{"compound": "reaction Ni(EtCp)2* → Ni(EtCp)* + (EtCp)* on Si-terminated NiSi2(111)", "method": "RPBE//rev-vdW-DF2", "remark": "the path may rise further; only an estimate, as no saddle converged", "forward activation barrier from the adsorbed reactant [eV]": 0.77, "transition-state level on the energy profile, with the gas-phase reactant as zero [eV]": 0.66}